Simulation summary

Compound; Symmetry; System; Functional; Result
antiperovskite La3AlC; -; antimony replacing aluminum, on 1 of 8 sublattice sites; MACE-MPA-0 (machine-learned potential); substitution energy -2.1 eV
ordered Hf0.5Ti0.5Si (010); Pmc2_1; 5.1 Å thick film; PBEsol; "⟨d_NN⟩ 2.498 Å; slab thickness d between the centres of the outermost atoms 4.250 Å; minimum distance between any two atoms 2.378 Å"
La2Ni3PdZn3Ge3; P3m1; -; PET-OMat-S (machine-learned potential); "Hill-averaged shear modulus G_H 39.80 GPa; VRH-averaged elastic modulus E 104.6 GPa; largest normal-mode wavenumber at the simulation cell's Brillouin-zone center 268.4 cm⁻¹; energy relative to the composition-weighted average of La2Pd4Zn3Ge3 and La2Ni4Zn3Ge3 in their P6/mmm forms 9.017 meV per atom"
Si2CGe (100); Pmn2_1; 11.7 Å thick film; PBE; "⟨d_NN⟩ 2.016 Å; slab thickness d between the centres of the outermost atoms 11.61 Å; minimum distance between any two atoms 1.791 Å"